We ran ωB97X-D3(BJ) on the gas-phase ligand exchange Rh(C2H4)2(acac) + SiH2Cl2 → Rh(C2H4)2Cl + SiH2ClOC(CH3)(CHC(CH3)(O)) (acac: acetylacetonate) and found that its ΔS‡ (298 K, 1 bar, singlet path, vs. separated reactants) is -183.5 J/(mol K) and its zero-point energy of the singlet transition state relative to the separated reactants is 4.5 kJ mol⁻¹.